## Se (space group P3121), As substituting for Se, under +3% of biaxial strain in the (0001) plane, 1 in 27
PBE+D3 results
theoretical max. energy gap near E_F: 0.278 eV
theoretical highest occupied to lowest unoccupied eigenvalue gap: 0.000 eV
lab value: undoped Se (hexagonal, P3121): band gap 1.74 eV (300 K, direct)

## ScInAl2N4 (space group No. 10), neutral In on the Al site (site 1 of 2), calculated in a cell of 32 atoms
HSEsol results
theoretical max. energy gap near E_F: 2.874 eV
theoretical highest occupied to lowest unoccupied eigenvalue gap: 2.874 eV

## SnGe4STe4 (space group Cm), Sb substituting for Te (site 2 of 4), 1 in 12
rVV10 results
theoretical max. energy gap near E_F: 0.620 eV
theoretical highest occupied to lowest unoccupied eigenvalue gap: 0.000 eV

## rhombohedral CsGeBr3 (space group R3m), Bi substituting for Ge, 1 in 7
GGA-PBE results
theoretical max. energy gap near E_F: 1.160 eV
theoretical highest occupied to lowest unoccupied eigenvalue gap: 0.000 eV